BaInAlTe4 (space group No. 125)
functional: r2SCAN+rVV10
frequency of the highest phonon mode: 329 cm⁻¹
highest LO phonon frequency at Γ: 329 cm⁻¹
first moment of the normalized phonon density of states: 121 cm⁻¹
Debye temperature from the first moment of the phonon density of states: 233 K
largest phonon band gap: 86 cm⁻¹
energy of zero-point lattice vibrations: 22.6 meV atom⁻¹

BiAuO2 (space group No. 11)
functional: r2SCAN+rVV10
frequency of the highest phonon mode: 655 cm⁻¹
highest LO phonon frequency at Γ: 655 cm⁻¹
first moment of the normalized phonon density of states: 249 cm⁻¹
Debye temperature from the first moment of the phonon density of states: 478 K
largest phonon band gap: 65 cm⁻¹
energy of zero-point lattice vibrations: 46.3 meV atom⁻¹

MgCoCr4O8 (space group No. 119)
functional: r2SCAN+U
frequency of the highest phonon mode: 702 cm⁻¹
highest LO phonon frequency at Γ: 700 cm⁻¹
first moment of the normalized phonon density of states: 414 cm⁻¹
Debye temperature from the first moment of the phonon density of states: 793 K
largest phonon band gap: 34 cm⁻¹
energy of zero-point lattice vibrations: 76.9 meV atom⁻¹

CsPr(CO3)2 (space group No. 2)
functional: r2SCAN meta-GGA
frequency of the highest phonon mode: 1592 cm⁻¹
first moment of the normalized phonon density of states: 514 cm⁻¹
Debye temperature from the first moment of the phonon density of states: 986 K
largest phonon band gap: 340 cm⁻¹
energy of zero-point lattice vibrations: 95.6 meV atom⁻¹
c_v at 298 K: 0.415 J g⁻¹ K⁻¹

SnV2O6 (space group No. 162)
functional: r2SCAN meta-GGA
remark: has imaginary modes; may be too low, without LO-TO splitting
frequency of the highest phonon mode: 770 cm⁻¹

MgMnTiS4 (space group No. 74)
functional: r2SCAN meta-GGA
frequency of the highest phonon mode: 386 cm⁻¹
first moment of the normalized phonon density of states: 213 cm⁻¹
Debye temperature from the first moment of the phonon density of states: 409 K
largest phonon band gap: 27 cm⁻¹
energy of zero-point lattice vibrations: 39.6 meV atom⁻¹
c_v at 298 K: 0.619 J g⁻¹ K⁻¹

Ba2Ca2Sb2O (space group No. 139)
functional: r2SCAN+rVV10
frequency of the highest phonon mode: 344 cm⁻¹
highest LO phonon frequency at Γ: 333 cm⁻¹
first moment of the normalized phonon density of states: 141 cm⁻¹
Debye temperature from the first moment of the phonon density of states: 271 K
largest phonon band gap: 0 cm⁻¹
energy of zero-point lattice vibrations: 26.3 meV atom⁻¹

Cs2SeBr4Cl2 (space group No. 139)
functional: r2SCAN+rVV10
frequency of the highest phonon mode: 291 cm⁻¹
highest LO phonon frequency at Γ: 291 cm⁻¹
first moment of the normalized phonon density of states: 106 cm⁻¹
Debye temperature from the first moment of the phonon density of states: 204 K
largest phonon band gap: 37 cm⁻¹
energy of zero-point lattice vibrations: 19.8 meV atom⁻¹

Mg2TeS (space group R3m)
functional: r2SCAN+rVV10
frequency of the highest phonon mode: 394 cm⁻¹
highest LO phonon frequency at Γ: 394 cm⁻¹
first moment of the normalized phonon density of states: 199 cm⁻¹
Debye temperature from the first moment of the phonon density of states: 382 K
largest phonon band gap: 18 cm⁻¹
energy of zero-point lattice vibrations: 37.0 meV atom⁻¹

C4H6ClLiO6 (space group No. 2)
functional: r2SCAN+rVV10
frequency of the highest phonon mode: 3177 cm⁻¹
first moment of the normalized phonon density of states: 980 cm⁻¹
Debye temperature from the first moment of the phonon density of states: 1880 K
largest phonon band gap: 1309 cm⁻¹
energy of zero-point lattice vibrations: 182.3 meV atom⁻¹
c_v at 298 K: 1.01 J g⁻¹ K⁻¹

AuSb2Xe2F12 (space group No. 2)
functional: r2SCAN+rVV10
frequency of the highest phonon mode: 691 cm⁻¹
highest LO phonon frequency at Γ: 691 cm⁻¹
first moment of the normalized phonon density of states: 262 cm⁻¹
Debye temperature from the first moment of the phonon density of states: 502 K
largest phonon band gap: 112 cm⁻¹
energy of zero-point lattice vibrations: 48.7 meV atom⁻¹

half-Heusler TiIrSb
functional: r2SCAN meta-GGA
frequency of the highest phonon mode: 288 cm⁻¹
highest LO phonon frequency at Γ: 264 cm⁻¹
first moment of the normalized phonon density of states: 181 cm⁻¹
Debye temperature from the first moment of the phonon density of states: 348 K
largest phonon band gap: 22 cm⁻¹
energy of zero-point lattice vibrations: 33.7 meV atom⁻¹

CuMgRhF6 (space group P42nm)
functional: r2SCAN meta-GGA
frequency of the highest phonon mode: 534 cm⁻¹
first moment of the normalized phonon density of states: 271 cm⁻¹
Debye temperature from the first moment of the phonon density of states: 519 K
largest phonon band gap: 0 cm⁻¹
energy of zero-point lattice vibrations: 50.3 meV atom⁻¹
c_v at 298 K: 0.627 J g⁻¹ K⁻¹

LaTi3O7 (space group No. 11)
functional: r2SCAN+U
frequency of the highest phonon mode: 821 cm⁻¹
highest LO phonon frequency at Γ: 802 cm⁻¹
first moment of the normalized phonon density of states: 357 cm⁻¹
Debye temperature from the first moment of the phonon density of states: 686 K
largest phonon band gap: 0 cm⁻¹
energy of zero-point lattice vibrations: 66.5 meV atom⁻¹

SrBi2SnO6 (space group No. 146)
functional: r2SCAN meta-GGA
frequency of the highest phonon mode: 594 cm⁻¹
highest LO phonon frequency at Γ: 594 cm⁻¹

beta-K2SO4-type Cs2SeO4
functional: r2SCAN meta-GGA
frequency of the highest phonon mode: 892 cm⁻¹
highest LO phonon frequency at Γ: 892 cm⁻¹
first moment of the normalized phonon density of states: 293 cm⁻¹
Debye temperature from the first moment of the phonon density of states: 562 K
largest phonon band gap: 403 cm⁻¹
energy of zero-point lattice vibrations: 54.5 meV atom⁻¹

SrZrGe2O7 (space group No. 5)
functional: r2SCAN meta-GGA
frequency of the highest phonon mode: 902 cm⁻¹
highest LO phonon frequency at Γ: 884 cm⁻¹
first moment of the normalized phonon density of states: 376 cm⁻¹
Debye temperature from the first moment of the phonon density of states: 721 K
largest phonon band gap: 148 cm⁻¹
energy of zero-point lattice vibrations: 69.9 meV atom⁻¹

sternbergite (AgFe2S3)
functional: r2SCAN meta-GGA
frequency of the highest phonon mode: 396 cm⁻¹
highest LO phonon frequency at Γ: 394 cm⁻¹
first moment of the normalized phonon density of states: 204 cm⁻¹
Debye temperature from the first moment of the phonon density of states: 392 K
largest phonon band gap: 32 cm⁻¹
energy of zero-point lattice vibrations: 38.0 meV atom⁻¹

Yb3P6O6N8 (space group No. 147)
functional: r2SCAN meta-GGA
frequency of the highest phonon mode: 1265 cm⁻¹
highest LO phonon frequency at Γ: 1265 cm⁻¹
first moment of the normalized phonon density of states: 526 cm⁻¹
Debye temperature from the first moment of the phonon density of states: 1010 K
largest phonon band gap: 38 cm⁻¹
energy of zero-point lattice vibrations: 97.9 meV atom⁻¹

Sr6YFe(BO3)6 (space group No. 148)
functional: r2SCAN+U
frequency of the highest phonon mode: 1354 cm⁻¹
highest LO phonon frequency at Γ: 1345 cm⁻¹
first moment of the normalized phonon density of states: 470 cm⁻¹
Debye temperature from the first moment of the phonon density of states: 901 K
largest phonon band gap: 249 cm⁻¹
energy of zero-point lattice vibrations: 87.4 meV atom⁻¹

β1-Cu3Al (space group No. 225)
functional: r2SCAN meta-GGA
frequency of the highest phonon mode: 315 cm⁻¹
first moment of the normalized phonon density of states: 185 cm⁻¹
Debye temperature from the first moment of the phonon density of states: 354 K
largest phonon band gap: 74 cm⁻¹
energy of zero-point lattice vibrations: 34.3 meV atom⁻¹
c_v at 298 K: 0.424 J g⁻¹ K⁻¹

BaCuF4 (space group No. 36)
functional: r2SCAN meta-GGA
frequency of the highest phonon mode: 568 cm⁻¹
highest LO phonon frequency at Γ: 568 cm⁻¹
first moment of the normalized phonon density of states: 222 cm⁻¹
Debye temperature from the first moment of the phonon density of states: 426 K
largest phonon band gap: 28 cm⁻¹
energy of zero-point lattice vibrations: 41.3 meV atom⁻¹

Ag2FeGeS4 (space group No. 82)
functional: r2SCAN meta-GGA
frequency of the highest phonon mode: 387 cm⁻¹
highest LO phonon frequency at Γ: 387 cm⁻¹
first moment of the normalized phonon density of states: 191 cm⁻¹
Debye temperature from the first moment of the phonon density of states: 366 K
largest phonon band gap: 27 cm⁻¹
energy of zero-point lattice vibrations: 35.5 meV atom⁻¹

ScGeTaO6 (space group No. 102)
functional: r2SCAN meta-GGA
frequency of the highest phonon mode: 844 cm⁻¹
first moment of the normalized phonon density of states: 394 cm⁻¹
Debye temperature from the first moment of the phonon density of states: 756 K
largest phonon band gap: 11 cm⁻¹
energy of zero-point lattice vibrations: 73.3 meV atom⁻¹
c_v at 298 K: 0.416 J g⁻¹ K⁻¹

V2OF4 (space group No. 15)
functional: r2SCAN+U
frequency of the highest phonon mode: 647 cm⁻¹
highest LO phonon frequency at Γ: 647 cm⁻¹
first moment of the normalized phonon density of states: 318 cm⁻¹
Debye temperature from the first moment of the phonon density of states: 610 K
largest phonon band gap: 0 cm⁻¹
energy of zero-point lattice vibrations: 59.1 meV atom⁻¹

AgCuHgGeS4 (space group No. 82)
functional: r2SCAN meta-GGA
remark: may be too low, without LO-TO splitting
frequency of the highest phonon mode: 381 cm⁻¹

cubic perovskite SrNiO3
functional: r2SCAN+U
remark: may be too low, without LO-TO splitting
frequency of the highest phonon mode: 536 cm⁻¹

columbite-type NiV2O6 (space group Pbcn)
functional: r2SCAN+U
frequency of the highest phonon mode: 908 cm⁻¹
highest LO phonon frequency at Γ: 904 cm⁻¹
first moment of the normalized phonon density of states: 410 cm⁻¹
Debye temperature from the first moment of the phonon density of states: 787 K
largest phonon band gap: 0 cm⁻¹
energy of zero-point lattice vibrations: 76.3 meV atom⁻¹

beta-LiErO2
functional: r2SCAN meta-GGA
frequency of the highest phonon mode: 707 cm⁻¹
highest LO phonon frequency at Γ: 707 cm⁻¹
first moment of the normalized phonon density of states: 333 cm⁻¹
Debye temperature from the first moment of the phonon density of states: 639 K
largest phonon band gap: 0 cm⁻¹
energy of zero-point lattice vibrations: 62.0 meV atom⁻¹

Ag2MnSnS4 (space group No. 82)
functional: r2SCAN meta-GGA
frequency of the highest phonon mode: 357 cm⁻¹
highest LO phonon frequency at Γ: 357 cm⁻¹
first moment of the normalized phonon density of states: 175 cm⁻¹
Debye temperature from the first moment of the phonon density of states: 335 K
largest phonon band gap: 31 cm⁻¹
energy of zero-point lattice vibrations: 32.5 meV atom⁻¹

Ag3Sb (space group Pmmn)
functional: r2SCAN meta-GGA
frequency of the highest phonon mode: 141 cm⁻¹
first moment of the normalized phonon density of states: 82 cm⁻¹
Debye temperature from the first moment of the phonon density of states: 158 K
largest phonon band gap: 0 cm⁻¹
energy of zero-point lattice vibrations: 15.3 meV atom⁻¹
c_v at 298 K: 0.221 J g⁻¹ K⁻¹

CuZnRhF6 (space group No. 102)
functional: r2SCAN meta-GGA
frequency of the highest phonon mode: 531 cm⁻¹
first moment of the normalized phonon density of states: 252 cm⁻¹
Debye temperature from the first moment of the phonon density of states: 483 K
largest phonon band gap: 19 cm⁻¹
energy of zero-point lattice vibrations: 46.8 meV atom⁻¹
c_v at 298 K: 0.563 J g⁻¹ K⁻¹